| crystal | space group | system | method | remark | segregation energy (on the site nearest the fault plane, negative if bound) [eV] | segregation energy (on the lowest site near the fault, negative if bound) [eV] |
|---|---|---|---|---|---|---|
| cubic wolfram | Im-3m | substitutional Ir solute on the W site at a coherent (112) twin boundary | r2SCAN | not checked against measurements | -0.691 | -0.804 |